Within r2SCAN+rVV10, a shorted PbZr0.5Ti0.5O3-based FeCAP (P4mm phase, (001) orientation) with Ag(001) electrodes (16 cation planes thick, ending in (Zr,Ti)O2 below and PbO above, ordered alloy, fcc Ag strained to fit the film, single domain, polarized away from the top interface, planes counted from the interface that the polarization points away from) (remark: not checked against measurements; an interface reacted) is found to have a layer-resolved out-of-plane cation–anion polar shift (cation layer 13) of 0.41 Å, a layer-resolved out-of-plane cation–anion polar shift (cation layer 14) of 0.31 Å, a layer-resolved out-of-plane cation–anion polar shift (cation layer 15) of 0.38 Å and a layer-resolved out-of-plane cation–anion polar shift (cation layer 16) of 0.36 Å.
Within DD-PBE0 on HSE06 geometries, the Si_Ga–O_As center in gallium arsenide (charge -1, spin 1/2, about Cs symmetry, nucleus: Ga with 4 As at 2.44 to 2.46 Å, 4.37 Å from the atom with the most spin, mean of 2 alike) (remark: this charge is never the stable one) is found to have a N↑ − N↓ in the atom's Voronoi cell of 0.014 electrons.
the SiH4* + Br* -> SiH3* + HBr* step on the Si-terminated Mo5Si3(110) slab was studied in RPBE//rev-vdW-DF2, where its activation energy relative to the separately adsorbed reactants equals 1.65 eV.
Within PBE0-D3(BJ)/SMD//B3LYP-D4, the wet-etch step in which aqueous OH⁻ breaks the Ga-As bond of the GaAs cluster model Ga(OH)2(H2O)-AsH2 (1 further explicit water, etchant at 1 mol/L, hydrolysis) (remark: this method missed its lab check; in ωB97M-V/SMD it lies below a neighboring minimum, so is no barrier from that side; includes the metal's uptake of water; the metal may hold too few waters; with so few waters the separated reactants lie too high, so the etchant seems too reactive) is found to have a G_rel of the 2nd TS (H transfer, 25 °C, reference: reactants at infinite separation) of 0.1 kJ/mol.
the reaction SiH3Cl* → SiH2Cl* + H* on Ni-terminated δ-Ni2Si(100) (axes b < a < c) precovered with 5.7 Cl per nm² (1.05 nm² cell) was studied in RPBE//rev-vdW-DF2 (remark: not checked against measurements; the layer rearranges into a higher form than its reference, and a lower one may exist), where its ΔE_rxn (species adsorbed separately) equals -0.08 eV.
La migration by the vacancy mechanism in TiB2 (space group P6/mmm) (on Ti's site, paired with a vacancy of Ti) was studied in optB86b-vdW on r2SCAN geometries (remark: not checked against measurements; may not be converged with the cell's size), where its binding energy of the solute–vacancy pair (positive values mean binding) equals 0.34 eV.
Within r2SCAN with half a core hole, an O atom (of a hydroxyl; neighbours Ga at 1.87 Å (which has 4 O), Ga at 1.94 Å (5 O); H at 0.990 Å; 0.99 Å from the defect) at interstitial H (charge +1; as a hydroxyl; nearest metals Zn at 2.3 Å, Ga at 2.4 Å, Zn at 2.5 Å, Ga at 2.6 Å and Zn at 3.1 Å) in amorphous oxide with a metal composition of In:Ga:Zn = 1:1:4 (1 eV broadening, energy scale calibrated to ZnO's measured peak) (remark: not checked against measurements; a learned potential made the glass; includes a lasting rearrangement of the glass) is found to have an O K-edge absorption intensity at the top of peak 1 of 2 (as a cross section) of 0.82 Mb and an O K-edge XAS peak cross-section (peak 2 of 2) of 1.53 Mb.
Within r2SCAN+rVV10, wurtzite-type ZnO with beryllium substituted on 25% of the cation sites ((0001) film at -1% biaxial strain, one quasi-random Zn36Be12O48 cell) is found to have an average internal parameter u of 0.3760.
Within r2SCAN on r2SCAN+rVV10 geometries, reacted HBr (split into Br (with no bond to the surface) and H (on N)) on GaN(10-10) with one NH2 on each surface Ga atom and one H on each surface N atom (coverage 1.01 per nm²) (remark: other products may be lower) is found to have an adsorption-induced vacuum level shift ΔE_vac (relative to the surface without adsorbate) of 0.97 eV.
Within r2SCAN+rVV10, the removal of one surface atom as SiS(g) on initially bare Si(100), with buckled dimers (p(2×2)), after adsorbing 3.4 S per nm² (1.18 nm² cell) (remark: not checked against measurements; a rebuilt layer, which a real surface needn't reach; an upper bound) is found to have a ΔE_removal at the most favorable site found, with any ligands drawn from the surface of 4.20 eV.
Within HSE, the oxygen vacancy near the interface between Al2O3 and In-terminated InAs(001) (1.1 Å into the amorphous Al2O3 from interface 2, the lower cation-terminated (001) face of InAs against Al2O3, at a site bonded to 2 Al + 1 In) (remark: one site in one model; one charge is only metastable; not converged with the cell's size; a lower structure may be missing; this method missed its lab check; includes rebonding) is found to have a vertical trap level above EV of InAs, charge state +1 → +2 of -0.18 eV, an ionic relaxation energy in charge state +2 after a vertical transition from charge state +1 of 1.36 eV and a mass-weighted structural difference between the equilibrium geometries in charge states +2 and +1 of 16.8 amu^½ Å.
Within ωB97M-V/SMD//B3LYP-D4 with 12 explicit outer waters, [Ca(C2H5O7P2)(H2O)6]⁻ in aqueous solution (capped trigonal prismatic, singlet, ligand bound by 1 phosphoryl O, protonated at alcohol O and phosphoryl O; ligand, in any protonation state: 1-hydroxyethane-1,1-diphosphonate) is found to have a total IAO charge on the outer water molecules of -0.08 e.
the reaction Co(iPr-amd)2(g) + Si2H6(g) → CoSi2(s) + 2 CH3CH(CH3)NCCH2(g) + 2 CH3CN(g) + C2H4(g) + 6 H2(g) (iPr-amd: N,N'-diisopropylacetamidinate) was studied in r2SCAN+rVV10//rev-vdW-DF2 (remark: this method missed its lab check, putting depositions too far uphill), where its ΔE_rxn (electronic) equals 5.75 eV, its ΔG at 200 °C with each gas at 1 bar equals -1.60 eV, its ΔG at 300 °C with each gas at 1 bar equals -2.88 eV and its ΔG at 400 °C with each gas at 1 bar equals -4.18 eV.
Within RPBE on r2SCAN+rVV10 geometries, a ferroelectric Pca2_1 ZrO2(001) film sandwiched between Ti-terminated TiN(111) electrodes under short-circuit conditions (8 cation planes thick, rock-salt TiN strained to fit the film, abrupt single-domain model, polarization counted from cubic fluorite, with 1/2 O added for each outermost cation at its top interface) (remark: not checked against measurements) is found to have an excess energy of the P↑ state over the P↓ state of -0.05 J/m2.
An O atom (bonded to 2 In and 2 Zn; 3.18 Å from the defect) at an O vacancy (charge +2; the missing O was bonded to 2 In and 2 Zn; nearest metals Zn at 2.1 Å, Zn at 2.3 Å, In at 2.4 Å, In at 2.4 Å and Zn at 2.8 Å) in indium zinc oxide (amorphous, 1 In per 2 Zn) was studied in r²SCAN (remark: such values missed their lab check; a learned potential made the glass; includes a lasting rearrangement of the glass), where its ¹⁷O QCC (C_Q) equals -2.57 MHz and its EFG asymmetry parameter η equals 0.14.
Within ωB97M-V/SMD//B3LYP-D4, the cleavage of the Ga–O bond by H3PO4 in water for the GaF2(H2O)-OGa(OH)2(H2O) cluster model of Ga2O3 (3 further explicit waters, etchant at 1 mol/L, a path on which the metal first binds the new group) (remark: this method missed its lab check; the metal has fewer neighbors than in many solids, so may react far more easily than its film; the metal may hold too few waters; ωB97M-V's barriers on metals are below measured ones; forms with a further bridge, which can be much lower, were left out) is found to have a gas-phase electronic contribution to the activation free energy at 25 °C of 34.8 kJ/mol, a solvation contribution to the Gibbs free energy of activation (implicit solvent, 25 °C) of -5.1 kJ/mol, a zero-point component ΔE_ZPE of the Gibbs activation energy at 25 °C of -1.9 kJ/mol and a thermal enthalpy contribution to the Gibbs free energy of activation at 25 °C of -3.4 kJ/mol.
The point defect Ir_Ga in beta-gallium(III) oxide (space group #12) (in its lowest form at each charge) was studied in HSE (remark: the supercell may bias an open shell's anisotropy; not checked against measurements), where its ∂E^f/∂ε_biax, (001) plane, tensile ε > 0, q = +2, EF = VBM equals -47 meV/% and its dE_f/dε (uniaxial stress ∥ [100], tensile ε > 0, q = +2, EF = E_VBM) equals 16 meV/%.
An O atom (bonded to 3 Ga; 2.62 Å from the defect) at an O vacancy holding two H (charge 0; as two H on metals; the missing O was bonded to 2 In and 1 Ga; nearest metals Ga at 2.0 Å, In at 2.0 Å, In at 2.2 Å, Ga at 3.2 Å and Ga at 3.4 Å) in amorphous oxide with a metal composition of In:Ga:Zn = 3:2:1 was studied in r²SCAN (remark: not checked against measurements; a learned potential made the glass; with the core hole its sign may differ), where its O 1s BE shift (initial state only) vs. mean O BE of the defect-free film equals 0.04 eV and its ΔEB(O 1s, initial state) with respect to the same site in the defect-free cell equals -0.29 eV.
the reaction Al(CH3CH(CH2)CH3)Cl* → Al(CH3CH(CH2)CH3)* + Cl* on Al-terminated NiAl(100) was studied in rev-vdW-DF2 (remark: this method missed its lab check), where its barrier height from the adsorbed reactant to the transition state equals 0.11 eV.
O at a vacancy trap on the Nb sublattice of niobium monocarbide (space group #225) (O next to 5 Nb, host C displaced off the lattice sites, including the vacancy's formation, O taken from O2 gas, removed Nb referred to the pure element) was studied in r²SCAN (remark: not checked against measurements; the defect's cell may have distorted, which slightly raises its energy), where its energy of solution ΔE_sol (ZPE not included) equals 2.14 eV and its ZPE-corrected solution energy equals 2.15 eV.
An O atom (bonded to 1 In and 2 Ga; 3.68 Å from the defect) at an O vacancy (charge +2; the missing O was bonded to 2 In, 1 Ga and 1 Zn; nearest metals In at 2.3 Å, Zn at 2.3 Å, In at 2.9 Å, Ga at 2.9 Å and Ga at 3.4 Å) in amorphous oxide with a metal composition of In:Ga:Zn = 2:3:1 was studied in r²SCAN (remark: such values missed their lab check; a learned potential made the glass), where its ¹⁷O QCC (C_Q) equals 4.27 MHz and its EFG asymmetry parameter η equals 0.57.
The point defect Ar_i in titanium carbide (space group #225) (most stable site, Ar takes a site of C and pushes that atom out, Ar next to 6 Ti and 4 C, host C displaced off the lattice sites) was studied in r²SCAN, where its smallest ħω of the three localized Ar modes in a rigid host lattice equals 33 meV, its energy quantum of the second-highest of the three localised argon vibrations with the host held fixed equals 33 meV and its highest Ar vibrational frequency ħω in the rigid-lattice approximation equals 40 meV.
Vacancy-assisted Rh migration in hafnium carbide (space group #225) (on Hf's site, paired with a vacancy of Hf) was studied in r²SCAN (remark: this method missed its lab check; a lower path may be missing), where its Ea for diffusion at constant cv equals 3.42 eV.
Within rev-vdW-DF2, the band of the antisymmetric C-H stretch of CH3 bonded to C (mixed with the antisymmetric C-H stretch of CH2 bonded to C and Zn; the 2nd highest in wavenumber of 3 such; one mode per cell) at the reacting site after the step ZnEt2 → ZnEt* + Et* on clean Mo(110) surface (1.1 nm² cell) (remark: the product may have lower forms) is found to have an average bond length for the stretching mode of 1.103 Å.
Within r2SCAN+rVV10, one P atom on a free-standing trigonal-prismatic (1H) WS2 monolayer with one missing S in each face at the closest possible spacing (remark: barely checked against measurements) is found to have a binding energy at the most stable site (relative to the free atom, positive if bound) of 4.42 eV and a ΔE vs a pristine-sheet adatom (deepest site) of -3.84 eV.
S on N's site next to a vacancy of B in BN (space group F-43m) (charge +1, spin 1/2, about Cs symmetry, nucleus: B with 3 N at 1.53 to 1.55 Å and 1 S at 1.89 Å, 3.08 Å from the atom with the most spin) was studied in HSE (remark: may be spin-contaminated; in a test radical the isotropic part was over 25% off the all-electron value), where its smallest-magnitude principal value of the ¹¹B hyperfine tensor equals -16.4 MHz, its ¹¹B principal hyperfine component A2 (intermediate in magnitude) equals -17.5 MHz, its boron-11 HFC principal value (largest in magnitude) equals -31.5 MHz and its core spin-polarisation contribution to the ¹¹B Fermi contact term equals 5.96 MHz.
a layer of surface-bound methylcyclopentadienyl groups on (100)-oriented iridium (1.19 nm² cell) was studied in rev-vdW-DF2 (remark: a forced packing, past saturation), where its work function at a coverage of 4.2 per nm² equals 3.78 eV and its mean atoms-in-molecules (Bader) net charge per adsorbate at 4.2 per square nanometre equals -0.26 e.
Within r2SCAN+rVV10, one He atom in amorphous-phase MgSiO3 (at one cell's bottleneck, in a ring of 3 Mg, 3 Si and 6 O atoms, centred 1.73 Å from the nearest atom of the undisturbed glass, closest contact He to Mg 1.93 Å, at the transition state) (remark: a learned potential made the glass) is found to have a Bader charge on He of -0.04 e, a maximum host-atom displacement of 0.33 Å and a host strain energy of 0.30 eV.
Within r2SCAN molecular dynamics, one impact of a neutral 35 eV Ar atom on a-SiO2 with 1.4 free OH/nm² (incident along the normal, on a line that passes 0.34 Å from O 0.6 Å below the top and 1.46 Å from Si 1.2 Å below the top, slab at 0 K, at the moment of the greatest force on the projectile) (remark: the total energy wasn't well conserved; one trajectory, not a mean; a learned potential made the glass) is found to have an instantaneous projectile kinetic energy of 18.45 eV.
niobium nitride (space group #225) (in tension along [221], other stresses relaxed) was studied in r²SCAN (remark: in r2SCAN the structure is unstable, or nearly so, even before it's strained), where its bond distance r_Nb–N (bond with the largest elongation, ε_tensile = 8.1%) equals 2.238 Å, its bond distance r_Nb–N (bond with the largest elongation, ε_tensile = 8.8%) equals 2.241 Å and its bond distance r_Nb–N (bond with the largest elongation, ε_tensile = 10%) equals 2.249 Å.
a supported Pd_3 cluster on 1L SnS2 (1T polytype) (lowest form found, unreacted with the surface) was studied in r2SCAN+rVV10 (remark: this method missed its lab check; rests on an intact structure that is metastable against reacting with the surface), where its energy gain per atom on clustering of isolated adatoms (positive if clustering is favourable) equals -0.30 eV, its binding energy of one atom to the rest of the adsorbed cluster, relative to an isolated adatom (positive if bound) equals -0.27 eV and its mean adsorption energy per atom relative to free atoms (positive = exothermic) equals 3.29 eV.
Within RPBE ΔSCF on r2SCAN+rVV10 geometries, a C atom (bonded to 2 F and C, and to Ta of the surface; C-F 1.38 to 1.42 Å, C-C 1.53 Å, C-surface Ta 2.27 Å) of intact adsorbed hexafluorobutadiene on clean (100) facet of the cubic polymorph of TaN (distorted structure) (coverage 0.65 per nm²) (remark: its lab check passed, but had no case like this; the thin slab distorts; the surface is metastable, as it has a lower form; the slab is probably too thin, so it may be 0.4 eV off; at best metastable, as a reacted form is lower) is found to have a BE(C 1s) relative to the Fermi edge with single-line experimental calibration of 288.06 eV.